{"formula": "gas-phase dissociative ionization e⁻ + TeEtCl → TeCl⁺ + C2H5 + 2 e⁻", "xc": "B2GP-PLYP-D3(BJ)//ωB97X-D3(BJ)", "remark": "not checked against measurements", "0 K thermochemical threshold energy [eV]": 10.96}
{"formula": "an O vacancy near the interface of amorphous HfO2 on amorphous Al2O3", "case": "0.5 Å into the amorphous HfO2 from interface 2, at a site bonded to 1 Al + 3 Hf", "xc": "HSE06", "remark": "one site in one model; a metastable level; not converged with the cell's size; a lower structure may be missing; this method missed its lab check; includes rebonding", "vertical charge transition level above the VBM of amorphous HfO2 (charge +1 → +2) [eV]": 1.81, "E_rel (q: +1 → +2, after the vertical transition) [eV]": 2.54, "ΔQ = (Σ mi ΔR_i²)^½ between charge states +2 and +1 [amu^½ Å]": 21.7}
{"formula": "amorphous In-Ga-Zn oxide (In:Ga:Zn = 5:1:6)", "case": "O atom (bonded to 2 In and 2 Zn; 2.14 Å from the defect) at interstitial H (charge +1; as a hydroxyl; nearest metals Zn at 2.3 Å, In at 2.4 Å, In at 2.5 Å, Zn at 2.6 Å and In at 3.0 Å)", "xc": "r2SCAN", "remark": "not checked against measurements; a learned potential made the glass; without the cell's charged background, about 0.2 eV higher per unit of positive charge; with the core hole its sign may differ", "initial-state contribution to the O 1s binding energy shift from the average over O atoms in the defect-free film [eV]": -0.20, "O 1s BE shift (initial state only, same atom, defective minus pristine) [eV]": 0.14}
{"formula": "reaction IrO(Cp)* → IrO* + (Cp)* on Ir(111)", "xc": "RPBE//rev-vdW-DF2", "reaction barrier measured from the adsorbed reactant [eV]": 0.52}
{"formula": "gas-phase reaction Cd(NEtMe)2 → Cd(NHMe)(NEtMe) + C2H4", "xc": "transition-state theory on r²SCAN-D4//PBE0-D3(BJ)", "remark": "not checked against measurements; a lower saddle may have been missed", "log10 k_uni (s⁻¹) in the high-pressure limit at 200 °C": -12.5, "log10 k_uni (s⁻¹) in the high-pressure limit at 300 °C": -8.0, "log10 k_uni (s⁻¹) in the high-pressure limit at 400 °C": -4.7}
{"formula": "cluster of 2 Bi atoms on the 2×1-reconstructed Si(100) surface with one H adsorbed on each dimer atom", "case": "lowest form found, unreacted with the surface", "xc": "HSE06+D3(BJ)//r²SCAN+rVV10", "remark": "the same calculation in r2SCAN+rVV10 missed its lab check; rests on an intact structure that is metastable against reacting with the surface", "energy per atom to break the cluster up completely into isolated adatoms on the surface [eV]": 0.99, "energy required to detach a single atom from the cluster onto the bare surface as an isolated adatom [eV]": 1.97}
{"formula": "gas-phase dissociation Mo(cod)(CO) → Mo(CO) + cod", "case": "cod: 1,5-cyclooctadiene", "xc": "B2GP-PLYP-D3(BJ)//ωB97X-D3(BJ)", "remark": "not checked against measurements", "BDE at 0 K [eV]": 3.40}
{"formula": "uncovered (0001) face of ruthenium", "case": "Si atom (bonded to 2 F, and to 3 Ru of the surface) of intact adsorbed SiF2, coverage 0.99 per nm²", "xc": "PBEsol ΔSCF on r²SCAN+rVV10 geometries", "remark": "not checked against measurements", "Si 2p3/2 binding energy shift relative to Si bonded to 2 F in gas-phase SiF2, with the work function of the adsorbate-free surface added [eV]": -4.60}
{"formula": "the reaction AlH2F* → AlH2* + F* on Al-terminated γ-TiAl(110)", "xc": "harmonic transition-state theory on RPBE//rev-vdW-DF2", "remark": "a bond is so stretched that an adsorbate may be little more than its pieces", "log10(kf/s⁻¹) at 200 °C": 7.5, "log10(kf/s⁻¹) at 300 °C": 8.5, "log10(kf/s⁻¹) at 400 °C": 9.2}
{"formula": "the reaction CH3O* → HCHO* + H* on Al/Ni-terminated NiAl(110)", "xc": "rev-vdW-DF2", "remark": "this method missed its lab check", "reaction barrier measured from the adsorbed reactant [eV]": 1.23}
{"formula": "single Cr atom on freestanding monolayer 1H-WSe2 with one W and its six coordinating Se atoms removed", "xc": "r²SCAN+rVV10", "remark": "not checked against measurements; the empty opening is metastable; the atom falls into the opening, which then holds it; leaving the opening costs more", "energy barrier for passing through the monolayer from the landing site [eV]": 0.00}
{"formula": "SrCu2Si2", "sg": "I4/mmm", "xc": "r²SCAN + Boltzmann transport", "remark": "this method missed its lab check", "a-axis electron mean free path at 295 K, ρλ/ρph [nm]": 12.0, "electron mean free path in the c direction at 295 K, as the ρλ product over the electron-phonon resistivity [nm]": 13.5, "current-weighted electron MFP along a at 295 K [nm]": 12.6, "current-weighted electron mean free path along the c axis at 295 K [nm]": 13.8}
{"formula": "wz-AlN with B on 8.33% of all cation sites, ordered into alternate cation layers along c", "case": "stress-free, Al44B4N48 cell, single domain", "xc": "HSE06", "remark": "the same calculation in r2SCAN+rVV10 missed its lab check", "piezoelectric coefficient d33 [pm/V]": 4.9, "piezoelectric coefficient d31 [pm/V]": -2.0, "piezoelectric coefficient d15 [pm/V]": -1.8, "d33,f with in-plane substrate clamping, along c [pm/V]": 3.78}
{"formula": "gaseous Ru(C6H6)⁻", "case": "quartet, anion of: (benzene)ruthenium", "xc": "PBE0-D3(BJ)//ωB97X-D3(BJ)", "remark": "the doublet is spin-contaminated, so the true gap may differ much", "relative electronic energy of the doublet state (quartet = 0) [eV]": 0.35}
{"formula": "F at the [1-10]-tilt Σ3 (112) coherent twin boundary in body-centered cubic Mo", "case": "interstitial, 8.22 solute atoms per nm²", "xc": "r²SCAN + Landauer transport", "remark": "this method missed its lab check on pure metals' clean boundaries; the solute changed the boundary's structure; may not be converged", "increase in resistance-area product over the clean boundary [fΩ m²]": 0.853, "specific resistance [fΩ m²]": 1.51, "mean electron reflection probability [%]": 64.3, "Landauer conductance per unit area [×10¹⁵ S/m²]": 0.4273}
{"formula": "gas-phase DEA channel Co(CO)2(NO)(N2) + e⁻ → Co(CO)2(N2) + NO⁻", "xc": "ωB97M-V//ωB97X-D3(BJ)", "remark": "not checked against measurements; spin-contaminated", "0 K thermochemical threshold energy [eV]": 1.53}
{"formula": "isolated Y⁰–Ru⁰ atom pair", "case": "lowest electronic state found, the interaction energy over the bare nuclei's repulsion", "xc": "scalar-relativistic r²SCAN", "remark": "not checked against measurements", "V(r)/[Z₁Z₂e²/(4πε₀r)] at a separation of 0.3 Å": 0.125, "V(r)/[Z₁Z₂e²/(4πε₀r)] at a separation of 0.35 Å": 0.0990, "V(r)/[Z₁Z₂e²/(4πε₀r)] at a separation of 0.4 Å": 0.0805, "V(r)/[Z₁Z₂e²/(4πε₀r)] at a separation of 0.45 Å": 0.0636, "V(r)/[Z₁Z₂e²/(4πε₀r)] at a separation of 0.5 Å": 0.0507, "V(r)/[Z₁Z₂e²/(4πε₀r)] at a separation of 0.6 Å": 0.0340}
{"formula": "single Ir adatom on a free-standing pristine 1H-WSe2 monolayer", "xc": "HSE06+rVV10 on r²SCAN+rVV10 geometries", "remark": "the same calculation in r2SCAN+rVV10 missed its lab check", "E_ads at the most favorable site, referenced to the isolated atom, positive for binding [eV]": 2.55, "saddle-point energy for passing through, measured from the free-atom limit [eV]": -1.14}
{"formula": "low-quartz SiO2 (0001) surface covered with geminal silanols at 9.7 OH groups per nm²", "case": "etch step (*O)2SiF(OH) + HF(g) + NH3(g) → (*O)2SiF2 + H2O(g) + NH3(g) (HF replacing OH, with NH3 as the proton's relay), 1.44 nm² cell", "xc": "HSE06-D3(BJ)//r²SCAN+rVV10 with a CCSD(T) cluster correction", "remark": "r2SCAN+rVV10 missed its lab check on barriers; a higher saddle may lie on the way; the saddle covers only a later part of the step; the saddle may be that of another motion", "barrier height relative to the separated reactants [eV]": -0.55}
{"formula": "zincblende cadmium sulfide", "case": "Co_i center", "xc": "r2SCAN", "remark": "a lower state may be missing", "unpaired-electron count n_unp at a net charge of +2": 3, "unpaired-electron count n_unp at a net charge of +1": 2, "on-site magnetic moment of Co in the +2 charge state, integrated over the PAW sphere [Bohr magnetons]": 2.42, "on-site magnetic moment of Co in the +1 charge state, integrated over the PAW sphere [Bohr magnetons]": 1.89}
{"formula": "gas-phase dissociative ionization e⁻ + ZrCp2Cl → ZrCp2 + Cl⁺ + 2 e⁻", "xc": "PBE0-D3(BJ)//ωB97X-D3(BJ)", "remark": "not checked against measurements", "0 K thermochemical threshold energy [eV]": 18.13}
{"formula": "an isolated pair of neutral Rb and Bi atoms", "case": "lowest electronic state found, spin-unrestricted", "xc": "scalar-relativistic ωB97M-V", "remark": "unlike r2SCAN's", "2M_S at R = 2.4 Å": 0.00}
{"formula": "gas-phase RuF5···AlCl3 adduct formed prior to ligand exchange to RuClF4 and AlCl2F", "case": "quartet", "xc": "PW6B95-D3(BJ)//ωB97X-D3(BJ)", "remark": "not checked against measurements; spin-contaminated", "ΔH_298 with respect to the isolated reactants [kJ/mol]": -110.0}
{"formula": "amorphous InGaO_x (In/Ga = 1/1)", "case": "Ga atom (bonded to 4 O; 3.56 Å from the defect) at interstitial H (charge +1; as a hydroxyl; nearest metals In at 2.7 Å, In at 2.7 Å, In at 2.7 Å, Ga at 3.0 Å and In at 3.3 Å)", "xc": "HSE06 on r²SCAN geometries", "remark": "such values missed their lab check; a learned potential made the glass; the sign means little, as η is near 1", "⁷¹Ga quadrupole coupling C_Q (eQV_zz/h) [MHz]": -23.2}